Calculated properties

ωB97M-V/C-PCM//B3LYP-D4 run on acid-assisted hydrolytic rupture of the Si–F bond in Si(SiH3)3–F (a cluster mimicking halogen-etched silicon) by the H3O⁺ ion in aqueous media, with 2 extra water molecules treated explicitly, 1 mol L⁻¹ etchant, direct pathway involving no adduct (remark: this method missed its lab check; probably too high, as the hydronium must stay beside the bond) finished: G(reactant complex) − G(separated reactants) at 25 °C = 38.3 kJ/mol, ΔG(separated reactants → TS, 25 °C) for concerted Si–O formation, Si–F cleavage and H transfer = 82.1 kJ/mol, free energy of the product complex with respect to the isolated reactants at 25 °C = 79.3 kJ/mol
rev-vdW-DF2 on r2SCAN+rVV10 geometries run on Al2SiO5 with an amorphous structure, one Ne atom, min.-energy site, 1 cell, d(center–nearest atom) = 2.49 Å in pristine glass, min. contact d(Ne···O) = 2.69 Å (remark: not checked against measurements; a learned potential made the glass; bonds of the glass change; counted from a lower form of the glass) finished: dissolution energy (referenced to the free gas, negative if favorable) = 0.14 eV
DFT-r2SCAN run on a-In–Ga–Zn–O with cation ratio In:Ga:Zn = 3:2:1, O atom (bonded to 3 In and 1 Ga; 2.79 Å from the defect) at an O vacancy holding one H (charge +1; as H on metal; the missing O was bonded to 1 In, 1 Ga and 1 Zn; nearest metals Ga at 1.7 Å, In at 2.0 Å, Zn at 3.2 Å, Ga at 3.2 Å and In at 3.7 Å) (remark: such values missed their lab check; a learned potential made the glass; includes a lasting rearrangement of the glass) finished: ¹⁷O C_Q = 2.59 MHz, quadrupolar asymmetry = 0.41
rev-vdW-DF2 run on cyclo[C(CH2)CHCHCHCH]* → cyclo[C(CH2)CCHCHCH]* + H* on the Si-terminated ZrSi2(021) surface (axes c < a < b) finished: length of the breaking C-H bond in the transition state = 1.64 Å, imaginary frequency of the transition state (magnitude, rigid slab) = 1018 cm-1, net adsorbate charge at the transition state from Bader analysis = -1.75 e, zero-point energy contribution to the forward activation barrier = -0.16 eV